| Compound | Space group | Functional | Remark | Optical birefringence |
|---|---|---|---|---|
| barium samarium zinc oxide (BaSm2ZnO5) | Pnma | r2SCAN | of the electrons alone, at long wavelengths | 0.0279 |
| gadolinium orthoaluminate perovskite | - | PBEsol | of the electrons alone, at long wavelengths | 0.0345 |